Within HSE, an N vacancy near the interface of Si₃N₄ on polar Al₀.₂₅Ga₀.₇₅N surfaces (0.8 Å into the Al0.25Ga0.75N from interface 2, the N face, (000-1), of Al0.25Ga0.75N against Si3N4, at a site bonded to 3 Ga + 1 Si) (remark: one site in one model; this method missed its lab check) is found to have a thermodynamic charge-state transition energy (+3/+1) from the valence band top of Al₀.₂₅Ga₀.₇₅N of 0.74 eV, an E_CBM(Al₀.₂₅Ga₀.₇₅N) − ε(+3/+1) of 2.98 eV, a (+3/+1) charge transition level above the VBM of amorphous Si₃N₄ of 0.26 eV, a CTL (+3/+1) depth below the a-Si₃N₄ CBM of 4.18 eV, a thermodynamic charge-state transition energy (+1/0) from the valence band top of Al₀.₂₅Ga₀.₇₅N of 2.86 eV and an E_CBM(Al₀.₂₅Ga₀.₇₅N) − ε(+1/0) of 0.86 eV. an N dangling bond (backed by three Ga) near the interface of SiO2 on the polar faces of Al0.25Ga0.75N (1.1 Å into the Al0.25Ga0.75N from interface 2, the N face, (000-1), of Al0.25Ga0.75N against SiO2) was studied in HSE (remark: one site in one model; this method failed its lab check on Si and SiC), where its thermodynamic charge-state transition energy (0/-1) from the valence band top of Al₀.₂₅Ga₀.₇₅N equals 1.94 eV. missing O atom near the interface of an Al₂O₃ film on Al₀.₂₅Ga₀.₇₅N(0001) (0.8 Å into the amorphous Al2O3 from interface 1, the Ga face, (0001), of Al0.25Ga0.75N against Al2O3) was studied in TASK (remark: one site in one model; a metastable level in HSE06; the same calculation in HSE06 missed its lab check), where its thermodynamic charge-state transition energy (+1/0) from the valence band top of Al₀.₂₅Ga₀.₇₅N equals 1.80 eV.